{"compound": "cubic diamond (carbon)", "system": "(N_C + H_i) complex, charge state 0, C_3v symmetry", "method": "RPBE at r2SCAN's lattice", "bond length H-C (at the defect) [Å]": 1.043, "bond length N-H (at the defect) [Å]": 1.294}
{"compound": "4H-carborundum", "space_group": "P63mc", "system": "(H_i + N_i) complex, 4H polytype, charge state +1, point group Cs", "method": "PBEsol at r2SCAN's lattice", "bond length H-C (at the defect) [Å]": 1.112, "bond length N-C (at the defect) [Å]": 1.355}